Simulation summary

Q: What does PBEsol on HSE06 geometries give for a vacancy of O in alpha-Al2O3 [R-3c] (charge -1, spin 1/2, about C1 symmetry, nucleus: O with 3 Al at 1.78 to 1.87 Å, 4.47 Å from the atom with the most spin) (remark: this charge is never the stable one)?
A: The a_iso(¹⁷O) is -92.8 MHz, the uniaxial hyperfine constant b of the oxygen-17 nucleus (A∥ = a + 2b) is -7.00 MHz, the ¹⁷O quadrupole coupling constant is 2.32 MHz and the net unpaired spin inside the atomic Voronoi polyhedron is 0.056 electrons.

Q: What does r2SCAN on HSE06 geometries give for a Nb dopant on a Si site in α-quartz silica [P3₂21] (charge 0, spin 1/2, about C2 symmetry, nucleus: O with 2 Si at 1.61 to 1.62 Å, 3.55 Å from the atom with the most spin, mean of 2 alike) (remark: in a test radical the isotropic part was over 25% off the all-electron value)?
A: The a_iso(¹⁷O) is -1.28 MHz and the uniaxial hyperfine constant b of the oxygen-17 nucleus (A∥ = a + 2b) is -0.38 MHz.

Task: estimate the r2SCAN on HSE06 geometries result for a W dopant on a Hf site in baddeleyite-type hafnium oxide (charge 0, spin 1, about C1 symmetry, nucleus: O with 1 W at 2.02 Å and 2 Hf at 2.06 to 2.15 Å, 2.02 Å from the atom with the most spin) (remark: in a test radical the isotropic part was over 25% off the all-electron value).
Answer: a_iso(¹⁷O) -3.86 MHz and uniaxial hyperfine constant b of the oxygen-17 nucleus (A∥ = a + 2b) -2.08 MHz

Task: estimate the HSE06 result for the H-N pair (Hᵢ–N_O) in m-zirconia (charge +1, spin 1/2, on the O site with 3 Zr at a mean 2.09 Å, about C1 symmetry, nucleus: O with 3 Zr at 2.05 to 2.20 Å, 2.64 Å from the atom with the most spin) (remark: this charge is never the stable one).
Answer: a_iso(¹⁷O) -18.3 MHz, uniaxial hyperfine constant b of the oxygen-17 nucleus (A∥ = a + 2b) -10.7 MHz, net unpaired spin inside the atomic Voronoi polyhedron 0.063 electrons, local s-channel spin population (PAW-sphere projection) 0.003 electrons and p-orbital spin population in the atom's PAW sphere 0.055 electrons

Q: What does PBEsol on HSE06 geometries give for a Cu dopant on a Ge site in rutile germanium dioxide [P4₂/mnm] (charge -1, spin 1, about D2h symmetry, nucleus: O with 3 Ge at 1.87 to 1.91 Å, 4.43 Å from the atom with the most spin, mean of 8 alike)?
A: The a_iso(¹⁷O) is -1.04 MHz, the uniaxial hyperfine constant b of the oxygen-17 nucleus (A∥ = a + 2b) is -0.96 MHz, the ¹⁷O quadrupole coupling constant is 7.86 MHz and the net unpaired spin inside the atomic Voronoi polyhedron is 0.010 electrons.

Task: estimate the DD-PBE0 on HSE06 geometries result for a N dopant on an O site in zircon-type hafnium silicate (charge +2, spin 1/2, about C1 symmetry, nucleus: O with 1 Si at 1.60 Å and 2 Hf at 2.14 to 2.31 Å, 2.8 Å from the atom with the most spin) (remark: a lower, rearranged state exists).
Answer: a_iso(¹⁷O) -3.72 MHz, uniaxial hyperfine constant b of the oxygen-17 nucleus (A∥ = a + 2b) -4.48 MHz, ¹⁷O quadrupole coupling constant -2.84 MHz and net unpaired spin inside the atomic Voronoi polyhedron 0.023 electrons

Q: What does HSE06 give for the vacancy-C pair (v_N–C_N) in Si₂N₂O (disilicon dinitride oxide) [Cmc2₁] (charge +3, spin 1/2, about C1 symmetry, nucleus: O with 2 Si at 1.61 to 1.64 Å, 2.76 Å from the atom with the most spin)?
A: The a_iso(¹⁷O) is -17.5 MHz, the uniaxial hyperfine constant b of the oxygen-17 nucleus (A∥ = a + 2b) is -3.49 MHz, the ¹⁷O quadrupole coupling constant is -5.30 MHz, the ηQ is 0.17, the net unpaired spin inside the atomic Voronoi polyhedron is 0.022 electrons and the local s-channel spin population (PAW-sphere projection) is 0.002 electrons.

Task: estimate the DD-PBE0 on HSE06 geometries result for the Li-F pair (Li_Zn–F_O) in InGaZnO₄ (IGZO) [P2/m] (Ga and Zn ordered in rows, charge +1, spin 1/2, on the O site with 3 In and 1 Zn at a mean 2.12 Å, about Cs symmetry, nucleus: O with 2 Ga at 1.91 to 2.09 Å and 2 Zn at 1.98 to 2.02 Å, 2.69 Å from the atom with the most spin, mean of 2 alike).
Answer: a_iso(¹⁷O) -6.05 MHz, uniaxial hyperfine constant b of the oxygen-17 nucleus (A∥ = a + 2b) -7.78 MHz, ¹⁷O quadrupole coupling constant -2.27 MHz and net unpaired spin inside the atomic Voronoi polyhedron 0.041 electrons

Task: estimate the r2SCAN on HSE06 geometries result for a zirconium–oxygen divacancy (v_Zr–v_O) in ordered Hf₀.₅Zr₀.₅O₂ [Pc] (polar orthorhombic phase, Hf and Zr in alternate (001) planes, charge -1, spin 1/2, on the O site with 1 Hf and 2 Zr at a mean 2.11 Å, about C1 symmetry, nucleus: O with 2 Hf at 2.04 to 2.14 Å and 1 Zr at 2.07 Å, 2.73 Å from the atom with the most spin) (remark: this charge is never the stable one; in a test radical the isotropic part was over 25% off the all-electron value).
Answer: a_iso(¹⁷O) -4.56 MHz and uniaxial hyperfine constant b of the oxygen-17 nucleus (A∥ = a + 2b) -3.56 MHz

Q: What does PBEsol on HSE06 geometries give for Cr on In's site in bixbyite In2O3 [Ia-3] (charge 0, spin 3/2, on the In site with 6 O at a mean 2.18 Å, about S6 symmetry, nucleus: O with 4 In at 2.13 to 2.22 Å, 4.02 Å from the atom with the most spin, mean of 6 alike)?
A: The a_iso(¹⁷O) is -0.38 MHz, the uniaxial hyperfine constant b of the oxygen-17 nucleus (A∥ = a + 2b) is -0.18 MHz, the ¹⁷O quadrupole coupling constant is 1.45 MHz and the net unpaired spin inside the atomic Voronoi polyhedron is 0.001 electrons.